DFT results

| Formula | Case | Method | Remark | Segregation energy at the most stable site, relative to an interstitial site in bulk Si (negative = favorable segregation) [eV] |
|---|---|---|---|---|
| interstitial As at the Σ5 (210)[001] symmetric tilt grain boundary in diamond-cubic Si | defect charge 0, 1 atom per 0.99 nm² of GB plane | DD-PBE0 | not checked against measurements | -1.65 |